DFT results

HISS run on Mg₂Al₂S₂Se₃, two-dimensional (2D) nanosheet finished: electron affinity = 2.8 eV
LDA run on hexagonal nickel nitride finished: density of states within about 0.4 eV of the Fermi level = 0.666 states/eV per atom
r²SCAN run on Rb₂PdH₂ (space group I4/mmm), (110) surface, film 9.0 angstroms in thickness finished: surface energy = 0.2 J/m²
HISS run on Zr₆C₂NSe₃ (space group C2/m), chlorine incorporated on the selenium sublattice (site 1 of 2), sublattice concentration 1/9 finished: density of states within about 0.4 eV of the Fermi level = 0.351 states/eV per atom